r2SCAN run on low-density amorphous InGaZnO4 (4.75 g/cm³), Zn atom (bonded to 4 O; 3.65 Å from the defect) at an O vacancy (charge +2; the missing O was bonded to 1 In, 1 Ga and 1 Zn; nearest metals Zn at 2.0 Å, In at 2.3 Å, Ga at 2.9 Å, Zn at 3.2 Å and Ga at 3.3 Å) (remark: such values missed their lab check; a learned potential made the glass) finished: C_Q(⁶⁷Zn) = 41.7 MHz, EFG asymmetry parameter η = 0.68